| Crystal | Symmetry | Method | Result |
|---|---|---|---|
| V₅Ge₃B | P6₃/mcm | r2SCAN | highest lattice vibrational frequency 631 cm⁻¹; centroid of the phonon DOS 269 cm⁻¹; TD derived from the average phonon frequency 516 K; maximum phonon gap 160 cm⁻¹; ZPE 50.0 meV per atom; isochoric specific heat capacity (298 K) 0.398 J g⁻¹ K⁻¹ |
| Co₃(BO₃)₂ (cobalt orthoborate) | P2₁2₁2 | r2SCAN+U | highest lattice vibrational frequency 1376 cm⁻¹; frequency of the highest longitudinal optical (LO) mode at the Γ point 1369 cm⁻¹; centroid of the phonon DOS 489 cm⁻¹; TD derived from the average phonon frequency 938 K; maximum phonon gap 238 cm⁻¹; ZPE 91.0 meV per atom |